DFT results

Calculations on a free-standing (101) slab of tetragonal (P42/nmc) ZrO2 with 5 cation layers (indexed on a 3.6 × 3.6 × 5.2 Å cell, at +1.5% biaxial strain, bare) with LDA on r²SCAN+rVV10 geometries (remark: not checked against measurements) yield a total energy of the uncleaved crystal at matching strain relative to that of undeformed monoclinic bulk (space group P21/c) of 81.6 meV per cation.
Calculations on a free-standing (100) film of 6 cation layers cut from polar orthorhombic (Pca21) Hf0.5Zr0.5O2 (polar axis c, Hf and Zr in alternate planes, at +1.5% biaxial strain, bare) with HSE06 on r²SCAN+rVV10 geometries (remark: not checked against measurements) yield a total energy of the uncleaved crystal at matching strain relative to that of undeformed monoclinic bulk (space group P21/c) of 88.1 meV per cation.
Calculations on a polar o-phase (Pca21) HfO2 (011) film with 8 layers of metal ions and vacuum on both sides (polar axis c, at -3% biaxial strain, with 1 × (OH⁻ added on the positive face and H⁺ added on the negative face) per 35 Å² cell) with PBEsol on r²SCAN+rVV10 geometries (remark: not checked against measurements) yield a total energy of the uncleaved crystal at matching strain relative to that of undeformed monoclinic bulk (space group P21/c) of 136.1 meV per cation.